DFT results

formula & symmetry & theory & remark & conduction-band effective mass [m₀] \\
\hline
BeHgGe2P4 & I-4 & r²SCAN & doubtful & 0.28 \\
LiSn2I5 & C2 & LDA & - & 0.18 \\
Rb₂Cs₂Zn₄AsP₃ & Cm & HLE16 & - & 0.16 \\
HfZrTiS₆ & P3m1 & LDA & doubtful: the gap is so narrow that the bands may be inverted & 0.91 \\